crystal; space group; case; theory; remark; result
MnCu4S5 (manganese copper sulfide); I-4, no. 82; -; GGA-PBEsol; -; "polycrystalline transverse sound velocity 2.263 km s⁻¹; θ_D from elastic constants 297.5 K"
NiWO4 (nickel tungsten oxide); P2/c, no. 13; (010) surface, film thickness 16.9 Å; r2SCAN meta-GGA; not the ground state; γ_surf 1.11 J/m2